Calculated properties

* GaNbWO6 [Cc]: r²SCAN+U calculated band gap 2.37 eV
* Ni1 Pd2 Tc3 [P6₃/mmc, no. 194]: r2SCAN net spin moment 0.00 μB per atom
* As2 Ca3 Cs4 S2 [Cccm, no. 66]: HSE06+D3 calculated band gap 2.70 eV
* Re4 Si1 Ti1 [Cmmm, no. 65]: r2SCAN ρ_calc 16.07 g/cm³, crystal binding energy relative to isolated atoms 6.98 eV/atom, DOS at the Fermi level 0.26 per eV per atom
* Ba3In8Al6Si6O35F2 [C2]: G0W0 with the Bethe-Salpeter equation (from r²SCAN) calculated optical gap E_opt from G_0W_0 plus the Bethe-Salpeter equation 3.83 eV, energy of the lowest-lying direct excitonic state at the G₀W₀+BSE level 3.83 eV, calculated binding energy of the exciton associated with the optical gap 0.47 eV
* O7 Pm2 Zr2 [Ama2, no. 40]: r2SCAN ρ_calc 6.47 g/cm³, decomposition energy (negative if stable) 23 meV/atom
* O6 Rb3 Sc1 Te1 [R3̄c, no. 167]: HSE06 calculated band gap 4.18 eV
* BaB₂O₄ (barium metaborate) [C2/c, no. 15], (001) surface plane: r²SCAN+rVV10 IP 5.50 eV
* MgF2 [Fd-3m]: r²SCAN+rVV10 formation energy -3.59 eV/atom [lab value: MgF2 (sellaite, P42/mnm): formation enthalpy = -1124.2 kJ/mol (298.15 K)]
* Ca3 Cd1 Mg1 O5 [P1, no. 1]: derived from a search for surface states (r²SCAN) (remark: may differ on a face or cut of like energy) fraction of the bulk semilocal band gap retained at the surface 84 %
* F6 Sn1 Sr1 [R3̄, no. 148]: r2SCAN ρ_calc 3.33 g/cm³, crystal binding energy relative to isolated atoms 4.61 eV/atom
* NOF (nitrosyl fluoride) [P2₁2₁2₁, no. 19]: r²SCAN+rVV10 ρ_calc 2.03 g/cm³, decomposition energy (negative if stable) -14 meV/atom, crystal binding energy relative to isolated atoms 3.35 eV/atom [lab value: NOF (solid): density = 1.719 g/cm³ (solid, below melting point)]
* Al3 Ge1 Se2 [P3m1, no. 156]: r2SCAN ρ_calc 3.46 g/cm³, decomposition energy (negative if stable) 126 meV/atom, crystal binding energy relative to isolated atoms 3.76 eV/atom, DOS at the Fermi level 0.18 per eV per atom
* Hf2 N2 Te1 [P4₂/mmc, no. 131]: r2SCAN volume per atom 19.1 Å³/atom
* La1 Ni7 Pt24 [Pm3̄m, no. 221]: r2SCAN (remark: the magnetic order is undecided) largest atomic magnetic moment 1.21 Bohr magnetons, magnetization 0.22 T, magnitude of the spin polarization at the Fermi level 4 %, energy of the lowest non-ferromagnetic order relative to the ferromagnetic state -2 meV per magnetic atom
* NiVO3 [P-1]: r2SCAN net spin moment 0.00 μB per atom